Simulation summary

formula; space group; method; result
orthorhombic SbCl3; Pnma, orthorhombic; r2SCAN + SOC; r2SCAN band gap with spin-orbit coupling 3.84 eV
CrRhPd2; P4/mmm; r2SCAN; "C_abs/V of a small sphere in water (400–700 nm) 16 μm²/μm³; C_abs/V of a small sphere in water (700–1350 nm) 2.6 μm²/μm³"
trigonal CsCe2Br6 (cesium cerium bromide); P-31m, trigonal; r2SCAN+U; "DOS effective mass m_d* of the conduction band 5.9 m0; effective DOS N_c (T = 300 K) 3.6e+20 per cm³; ΔE to next CB (same spin) 0.36 eV; separation between the spin-up and spin-down conduction band minima 0.71 eV; valence-band density-of-states effective mass 15 m0; VB effective density of states at 300 K 1.4e+21 per cm³"
monoclinic Mg-Ag-Zn-Ga compound Mg2Ag4ZnGa2; C2/m, monoclinic; r2SCAN; "reflectance at 450 nm 75 %; reflectance at 550 nm 79 %; reflectance at 633 nm 79 %; reflectance at 650 nm 79 %"
monoclinic Ag3PdBr7 (silver palladium bromide); Cm, monoclinic; r2SCAN+rVV10; energy spacing of the two uppermost valence bands 0.03 eV
trigonal NiTiWO6 (nickel titanium tungsten oxide); P-31c, trigonal; r2SCAN+U; "in-plane (ab) hole effective mass 5.9 m0; hole effective mass along the c axis 1.9 m0"
monoclinic ZnMnF4 (zinc manganese fluoride); C2/c, monoclinic; r2SCAN+U; electron effective mass m* 0.49 m0
orthorhombic Ta-Nb-W-Mo compound TaNb3W2Mo6; Immm, orthorhombic; r2SCAN; "mean atoms-in-molecules (AIM) charge on Ta 0.37 e; mean atoms-in-molecules (AIM) charge on Nb 0.60 e; mean atoms-in-molecules (AIM) charge on W -0.47 e; mean atoms-in-molecules (AIM) charge on Mo -0.20 e"
SrYAgSeS2; Cmcm; r2SCAN; "V_zz(Y) 4.28 ×10²¹ V/m²; electric field gradient asymmetry η at the yttrium nucleus 0.39; V_zz(Se) -7.05 ×10²¹ V/m²; electric field gradient asymmetry η at the selenium nucleus 0.48; V_zz(S) 4.81 ×10²¹ V/m²; electric field gradient asymmetry η at the sulfur nucleus 0.25"
monoclinic Ba-Mg-Bi compound Ba2Mg2Bi3; C2/m, monoclinic; r2SCAN+rVV10; electron effective mass m* 0.30 m0
CoF3; C2; r2SCAN+U; "B/G 1.02; longitudinal acoustic velocity 4.48 km/s; transverse wave speed c_T 2.92 km/s; average acoustic velocity 3.20 km/s; T_Debye 425 K; theoretical minimum κ_L 1.1 W m-1 K-1"
triclinic C38H16Cl8O4S4; P-1, triclinic; r2SCAN+rVV10; ΔE_f -0.05 eV per atom
trigonal As2Se; P-3m1, trigonal; r2SCAN+rVV10; ΔE_f -0.05 eV per atom
rhombohedral CsLiIn2Br8 (cesium lithium indium bromide); R32, rhombohedral; r2SCAN+rVV10; "DOS effective mass m_d* of the conduction band 0.49 m0; effective DOS N_c (T = 300 K) 8.6e+18 per cm³; E_CB2 − E_CB1 0.45 eV; effective mass (holes) 2.7 m0; valence-band density-of-states effective mass 3.1 m0; VB effective density of states at 300 K 1.4e+20 per cm³"
SiS2; Pna21; r2SCAN + SOC; "valence-band spin splitting Δ_v 0.00 meV; conduction-electron spin splitting 0.00 meV"
rhombohedral La-Rh-Pt compound La3RhPt8; R-3m, rhombohedral; r2SCAN; "Pt–Pt nearest-neighbor distance 2.71 Å; shortest Rh–Pt bond length 2.72 Å; shortest La–Pt bond length 3.11 Å"